DFT results

At the r2SCAN level, AlTa3O6 in P6322 (temperature: 300) shows a r2SCAN Boltzmann-transport lattice thermal conductivity κl along the best-conducting direction at room temperature of 34.65 W/mK, a direction-averaged phonon thermal conductivity of the isotopically pure crystal at room temperature from the Boltzmann transport equation with r2SCAN of 27.11 W/mK, a four-phonon contribution to the total scattering rate of heat-carrying phonons at room temperature (BTE, r2SCAN) of 1.7 %, a phonon mean free path at 50% cumulative lattice thermal conductivity at room temperature (BTE, r2SCAN) of 61.5 nm, an a-axis lattice thermal conductivity at room temperature (r2SCAN, phonon BTE) of 34.65 W/mK and a b-axis lattice thermal conductivity at room temperature from the Boltzmann transport equation with r2SCAN of 34.65 W/mK.

According to r2SCAN+rVV10, CsRb4SnP3 in P21/c (temperature: 300) has a r2SCAN Boltzmann-transport lattice thermal conductivity κl along the best-conducting direction at room temperature of 0.33 W/mK, a direction-averaged phonon thermal conductivity of the isotopically pure crystal at room temperature from the Boltzmann transport equation with r2SCAN of 0.30 W/mK, a four-phonon contribution to the total scattering rate of heat-carrying phonons at room temperature (BTE, r2SCAN) of 18.4 %, a phonon mean free path at 50% cumulative lattice thermal conductivity at room temperature (BTE, r2SCAN) of 5.4 nm, an a-axis lattice thermal conductivity at room temperature (r2SCAN, phonon BTE) of 0.31 W/mK and a b-axis lattice thermal conductivity at room temperature from the Boltzmann transport equation with r2SCAN of 0.29 W/mK.

According to r2SCAN, spinel ZnGa2O4 in Fd-3m (temperature: 300) has a r2SCAN Boltzmann-transport lattice thermal conductivity κl along the best-conducting direction at room temperature of 23.68 W/mK, a direction-averaged phonon thermal conductivity of the isotopically pure crystal at room temperature from the Boltzmann transport equation with r2SCAN of 24.14 W/mK, a four-phonon contribution to the total scattering rate of heat-carrying phonons at room temperature (BTE, r2SCAN) of 4.3 %, a phonon mean free path at 50% cumulative lattice thermal conductivity at room temperature (BTE, r2SCAN) of 181.5 nm, an a-axis lattice thermal conductivity at room temperature (r2SCAN, phonon BTE) of 23.68 W/mK and a b-axis lattice thermal conductivity at room temperature from the Boltzmann transport equation with r2SCAN of 23.68 W/mK. In the lab, it shows a thermal conductivity of 22.1 W/(m K) (spinel, single crystal, 298 K).

According to r2SCAN+rVV10, Mg3BeTe4 in P-43m (temperature: 300) has a r2SCAN Boltzmann-transport lattice thermal conductivity κl along the best-conducting direction at room temperature of 13.45 W/mK, a direction-averaged phonon thermal conductivity of the isotopically pure crystal at room temperature from the Boltzmann transport equation with r2SCAN of 14.52 W/mK, a four-phonon contribution to the total scattering rate of heat-carrying phonons at room temperature (BTE, r2SCAN) of 17.8 %, a phonon mean free path at 50% cumulative lattice thermal conductivity at room temperature (BTE, r2SCAN) of 111.3 nm, an a-axis lattice thermal conductivity at room temperature (r2SCAN, phonon BTE) of 13.45 W/mK and a b-axis lattice thermal conductivity at room temperature from the Boltzmann transport equation with r2SCAN of 13.45 W/mK.

At the r2SCAN level, CaCuPt2O6 in Cmmm (temperature: 300) (remark: without scattering by spins) shows a r2SCAN Boltzmann-transport lattice thermal conductivity κl along the best-conducting direction at room temperature of 57.06 W/mK, a direction-averaged phonon thermal conductivity of the isotopically pure crystal at room temperature from the Boltzmann transport equation with r2SCAN of 38.88 W/mK, an a-axis lattice thermal conductivity at room temperature (r2SCAN, phonon BTE) of 31.99 W/mK, a b-axis lattice thermal conductivity at room temperature from the Boltzmann transport equation with r2SCAN of 25.65 W/mK and a c-axis κ_lat at room temperature from first-principles Boltzmann transport (r²SCAN) of 57.06 W/mK.

According to r2SCAN, AlSbO4 in I41md (temperature: 300) has a r2SCAN Boltzmann-transport lattice thermal conductivity κl along the best-conducting direction at room temperature of 31.19 W/mK, a direction-averaged phonon thermal conductivity of the isotopically pure crystal at room temperature from the Boltzmann transport equation with r2SCAN of 28.77 W/mK, a four-phonon contribution to the total scattering rate of heat-carrying phonons at room temperature (BTE, r2SCAN) of 1.9 %, a phonon mean free path at 50% cumulative lattice thermal conductivity at room temperature (BTE, r2SCAN) of 81.3 nm, an a-axis lattice thermal conductivity at room temperature (r2SCAN, phonon BTE) of 27.24 W/mK and a b-axis lattice thermal conductivity at room temperature from the Boltzmann transport equation with r2SCAN of 27.24 W/mK.

At the r2SCAN level, Si-I shows a r2SCAN Boltzmann-transport lattice thermal conductivity κl along the best-conducting direction at room temperature of 159.71 W/mK.

At the r2SCAN level, Mg6Ge2C3 in C2/m (temperature: 300) shows a r2SCAN Boltzmann-transport lattice thermal conductivity κl along the best-conducting direction at room temperature of 9.63 W/mK, a direction-averaged phonon thermal conductivity of the isotopically pure crystal at room temperature from the Boltzmann transport equation with r2SCAN of 7.16 W/mK, a four-phonon contribution to the total scattering rate of heat-carrying phonons at room temperature (BTE, r2SCAN) of 7.5 %, a phonon mean free path at 50% cumulative lattice thermal conductivity at room temperature (BTE, r2SCAN) of 28.4 nm, an a-axis lattice thermal conductivity at room temperature (r2SCAN, phonon BTE) of 9.26 W/mK and a b-axis lattice thermal conductivity at room temperature from the Boltzmann transport equation with r2SCAN of 8.15 W/mK.